Computed values

* tetragonal LaYAgAl (space group P4mm): GGA-PBEsol elastic Debye temperature 240.3 K
* hexagonal SrO (strontium monoxide) (space group P6$_3$/mmc), initial structure: wurtzite: DFT-LDA shear modulus (Hill average) 26.62 GPa, Young's modulus (Hill average) 72.20 GPa, energy relative to the rocksalt structure 94.07 meV/atom, Poisson's ratio (Hill average) 0.356 [experiment: SrO (Fm-3m): shear modulus = 58.7 GPa; SrO (cubic, Fm-3m): Young's modulus = 143 GPa (polycrystal, 293 K); SrO (rock salt, Fm-3m): Poisson's ratio = 0.212 (single crystal, 300 K, Hill average from single-crystal constants, ultrasonic pulse)]
* orthorhombic Li$_2$Ag$_2$TiS$_4$ (space group C222): GGA-PBEsol (remark: without LO-TO splitting) highest zone-center phonon frequency 425 cm⁻¹
* RbNaMgO2 (space group C2/c), +3% biaxial strain in the (001) plane, other dimensions held: B3LYP calculated band gap 4.19 eV
* rhombohedral NaYIn$_2$Br$_6$ (space group R3), shear strain of +1.8% between the [0001] and [11$\bar{2}$0] directions: GGA-PBEsol (remark: without LO-TO splitting) highest zone-center phonon frequency 188 cm⁻¹
* orthorhombic SrAu$_2$InSn (space group Imm2): GGA-PBEsol elastic Debye temperature 137.6 K
* tetragonal LaCu$_2$Zn$_2$ (space group I4/mmm): HSE density of states within about 0.2 eV of the Fermi level 0.519 states/eV per atom
* KNaTe (space group P-62m): SevenNet-l3i5 (machine-learned potential) formation energy -1.01 eV per atom
* trigonal LaAgCdSb$_2$ (space group P3m1): WC calculated smallest direct gap 0.514 eV
* tetragonal YInO$_2$S (space group P4mm): r²SCAN volume 17.8 Å³ per atom
* orthorhombic Zr$_2$PtPd (space group Cmmm): PET-MAD-S 1.6 (machine-learned potential) bulk modulus 132 GPa
* InAlBP3 (space group P3m1): DFT-LDA (remark: without LO-TO splitting) highest zone-center phonon frequency 711 cm⁻¹
* KPH2 (space group Imm2): GGA-PBEsol formation energy -0.27 eV per atom
* tetragonal Co$_2$PtGa$_3$ (space group P4/mmm): r2SCAN+rVV10 volume 12.5 Å³ per atom
* tetragonal BaSrCa$_2$Sb$_2$O (space group I4mm), under biaxial strain of -1.2% in the (001) plane: HSE lowest optical phonon at the zone centre (negative if imaginary) 65.28 cm⁻¹
* rhombohedral PbSi$_7$ (space group R3): GGA-PBEsol bulk modulus 72 GPa
* orthorhombic Nb$_2$NiSi$_2$ (space group Immm): optPBE-vdW volume 14.5 Å³ per atom
* Rb2HfBr4I2 (space group C2/m): B1WC calculated band gap 3.86 eV
* trigonal ordered Hg$_{0.25}$Cd$_{0.75}$Se$_{0.25}$Te$_{0.75}$ (space group P3m1): r²SCAN calculated smallest direct gap 0.326 eV
* tetragonal MgLa$_2$Y (space group P4mm): GAM formation energy -0.05 eV per atom
* rhombohedral LaNi$_2$Mg (space group R$\bar{3}$m): SevenNet-l3i5 (machine-learned potential) formation energy -0.28 eV per atom
* tetragonal EuFeCoP$_2$ (space group I$\bar{4}$m2): optB88-vdW+U net magnetic moment 1.43 μB per atom
* monoclinic Rb$_4$AuHCl$_2$ (space group P2/m): r²SCAN (remark: doubtful) mean electron effective mass 0.49 electron masses
* hexagonal LaZnAs (space group P6$_3$/mmc): optPBE-vdW density of states within about 0.2 eV of the Fermi level 0.391 states/eV per atom
* Sc2CdGa3 (space group P3m1): PET-OMat-S (machine-learned potential) shear modulus (Hill average) 44.34 GPa, Young's modulus (Hill average) 111.0 GPa, elastic constant C11 132.4 GPa, elastic constant C12 62.30 GPa, elastic constant C13 41.36 GPa, elastic constant C33 118.8 GPa
* trigonal Ga$_3$Al$_3$TeSe$_2$S$_3$ (space group P31m), under biaxial strain of +2% in the (0001) plane: HSE06+D3(BJ) calculated band gap 1.76 eV
* orthorhombic Sc$_2$S$_2$Se (space group Immm): PET-OMat-S+D3(BJ) (machine-learned potential) lowest optical phonon at the zone centre (negative if imaginary) 63.61 cm⁻¹, mean lattice thermal conductivity at 300 K 8.884 W/(m K), mean lattice thermal conductivity at 300 K with a single isotope of each element 9.004 W/(m K)
* rhombohedral PbSc$_2$S$_4$ (space group R$\bar{3}$m): HSE calculated smallest direct gap 2.580 eV
* orthorhombic Ti$_2$VPd$_3$Ge$_3$ (space group Amm2): PET-OMAD-S (machine-learned potential) (remark: not the ground state) bulk modulus 162 GPa
* tetragonal Co$_2$NiAl (space group P4/mmm), at 3 GPa: WC net magnetic moment 0.70 μB per atom
* rhombohedral RbInO$_2$ (space group R$\bar{3}$m): GGA-PBEsol lowest optical phonon at the zone centre (negative if imaginary) 78.84 cm⁻¹, mean electronic relative permittivity 4.158, long-wavelength refractive index (mean over directions) 2.039, birefringence (extraordinary less ordinary index) -0.144
* ZrVNiSi3 (space group Amm2): MACE-MPA-0 (machine-learned potential) lowest optical phonon at the zone centre (negative if imaginary) 120.5 cm⁻¹